- Ag2TlNbO4 (I-42m): SCAN (remark: doubtful: it relaxed to a cell whose proportions differ from the given one's by over 8%) electron effective mass m* 0.65 m_0
- naphthalene (C10H8): HSE06+BSE EB of the lowest-lying direct exciton 1.352 eV, optical gap (lowest bright exciton) 3.146 eV, refractive index n at 589 nm with electron-hole interaction 1.965